LiMnIrO6 (P-31c) / r2SCAN meta-GGA (remark: doubtful) / largest spin moment on one atom: 2.634 μB / energy relative to the P312 order: -1.532 meV/atom
ordered CdSe0.8Te0.2 (I4/mmm), on the lattice of Sn5Se4Te / GGA-PBEsol / density of states within about 0.2 eV of the Fermi level: 0.421 states/eV per atom
LuInS3 (Cmc21), on the lattice of ScInS3 / HSE06+D3(BJ) / onset of strong absorption (10 per μm): 4.001 eV / reflectance at 589 nm: 18.71 % / refractive index at 589 nm: 2.524 / extinction coefficient at 589 nm: 0.000 / refractive index at 193 nm: 2.299 / extinction coefficient at 193 nm: 1.500
C14H14N4O4 (P-1), at 1 GPa / rVV10 (remark: without LO-TO splitting) / highest zone-center phonon frequency: 3147 cm-1